First-principles data

compound, symmetry, case, method, remark, result
"hydroxylated ZrO2(-111) in the monoclinic phase, with 4.5 bridging OH/nm²", -, "reaction C3H9Si* + H2 → C3H10Si + H* at a full inhibitor layer of (dimethylamino)trimethylsilane (bound by SiMe3(NMe2) + H* → SiC3H9* + C2H7N; 3.0 per nm²), 1.33 nm² cell", HSE06-D3(BJ)//r²SCAN+rVV10, r2SCAN+rVV10 missed its lab check on layers' densities and losses, activation barrier relative to the adsorbed state 2.06 eV; apparent activation energy relative to the separated reactants 2.00 eV; reaction energy from the separated reactants to the adsorbed products 0.86 eV; ΔE_rxn (separated reactants → separated products) 1.65 eV; ΔE_des (gaseous product) 0.79 eV
gas-phase reaction Cr(CO)5(PF3) → Cr(CO)5 + PF3, -, -, a collision-limit estimate on r²SCAN-D4//PBE0-D3(BJ), not checked against measurements, "log10(k∞,max/s⁻¹) at 200 °C -0.6; log10(k∞,max/s⁻¹) at 300 °C 2.7; log10(k∞,max/s⁻¹) at 400 °C 5.1"
clean Mo(110) surface, -, "reaction [O]* + MoO2Cl2 → Cl* + [O]MoO2Cl* at a full inhibitor layer of pivalic acid (bound by tBuCOOH → C5H9O* + O* + ½ H2; 2.6 per nm²), 1.54 nm² cell", rev-vdW-DF2//r²SCAN+rVV10, not checked against measurements; the top may be a constrained point on the way into the layer, apparent activation energy relative to the separated reactants -0.11 eV
amorphous InGaZnO4 of low density (5.24 g/cm³), -, "O atom (bonded to 2 In and 1 Zn at 1.91 to 2.09 Å), defect-free, quenched sample 5", LAK on r²SCAN geometries, such values missed their lab check; a learned potential made the glass, nuclear quadrupole coupling constant C_Q of ¹⁷O 2.88 MHz
amorphous indium gallium zinc oxide with an atomic ratio of In:Ga:Zn = 1:1:2, -, "Zn atom (bonded to 4 O at 1.93 to 2.03 Å), defect-free, quenched sample 2", r²SCAN with semicore states, such values missed their lab check; a learned potential made the glass, C_Q(⁶⁷Zn) 18.3 MHz
β-Si3N4(0001) with 6.0 NH2 and 6.0 NH per nm², -, "reaction N-H* + AlMe3 → N-AlMe2* + CH4 (first ligand exchange), 1.50 nm² cell", HSE06-D3(BJ)//r²SCAN+rVV10, r2SCAN+rVV10 missed its lab check on barriers, Ea from the adsorbed state 1.22 eV; TS energy vs. separated reactants -0.34 eV; reverse activation barrier measured from the adsorbed final state 1.21 eV
aqueous cleavage of the Si-H bond of Si(BH3⁻)(SiH3)(OH)-H (a cluster model of silicon with boron) by water, -, "3 further explicit waters, in pure water, direct path with no adduct", r²SCAN-D4/SMD//B3LYP-D4, this method missed its lab check, Gibbs free energy of activation ΔG‡ at 25 °C for the greatest climb from the reactants or any previously reached minimum 126.0 kJ mol⁻¹; decadic logarithm of the Eyring–Polanyi rate per bond in s⁻¹ at 25 °C in neat water -9.3
TiIrSi, Pnma, "r2SCAN structure, axes b < a < c", DFT (PBEsol), -, "product of bulk resistivity and electron mean free path for current along a, with constant mean free path 22.0 ×10⁻¹⁶ Ω m²; resistivity–mean free path product for transport along b, constant-λ approximation 17.6 ×10⁻¹⁶ Ω m²; (ρ₀λ)_c, constant mean free path 14.4 ×10⁻¹⁶ Ω m²; resistivity times electron mean free path (same λ for all states, from the directional mean of the conductivity) 17.5 ×10⁻¹⁶ Ω m²"
gas-phase reaction In(nBu)Cl2 → InCl2 + nBu, -, -, a collision-limit estimate on ωB97M(2)//PBE0-D3(BJ), not checked against measurements, "log10(k∞,max/s⁻¹) at 200 °C -8.9; log10(k∞,max/s⁻¹) at 300 °C -3.8; log10(k∞,max/s⁻¹) at 400 °C -0.3"
Mo(NH2)I4* → Mo(HI)(NH)I3* on the Mo/N-terminated β-Mo2N(001) surface, -, -, RPBE//rev-vdW-DF2, this method puts whole depositions too far uphill; the program warned about an electronic state, ΔrE for separately adsorbed species 1.38 eV
trigonal V2N, P-31m, -, r2SCAN meta-GGA, -, "bulk modulus B (uniform strain, no internal relaxation) 287 GPa"
gaseous SbCl2(NHMe), -, name: dichloro(methylamido)antimony, r²SCAN-D4//ωB97X-D3(BJ), not checked against measurements; the ion is at best metastable, IE_ad 8.43 eV
Ir–ring bond cleavage in Ir(cyclo[CCHCHCHCH])(CO)2* on Ir(111) to give adsorbed Ir(CO)2 and adsorbed cyclo[CCHCHCHCH], -, -, optB88-vdW//rev-vdW-DF2, the same calculation in rev-vdW-DF2 missed its lab check, activation energy from the adsorbed reactant 0.74 eV
the gas-phase dissociative electron attachment e⁻ + guan → (CH3)2CHNCNCH(CH3)2 + NMe2⁻, -, "parent molecule: the neutral radical of the N,N'-diisopropyl-2-dimethylamidoguanidinato ligand", r²SCAN-D4//ωB97X-D3(BJ), not checked against measurements, reaction threshold energy from thermochemistry at 0 K 0.26 eV
N2O adsorbed on the Ni(111) surface, -, -, rev-vdW-DF2, this method missed its lab check, "binding energy to the surface (negative if bound) -0.61 eV; formation energy E_f with respect to gaseous NH3, H2O and H2 3.78 eV"
CuO, P42/mmc, -, rev-vdW-DF2, not checked against measurements; open d shells are described poorly without a U, harmonic formation free energy at 200 °C relative to solid Cu and gaseous O2 at 1 bar -0.460 eV/atom; harmonic formation free energy at 300 °C relative to solid Cu and gaseous O2 at 1 bar -0.416 eV/atom; harmonic formation free energy at 400 °C relative to solid Cu and gaseous O2 at 1 bar -0.371 eV/atom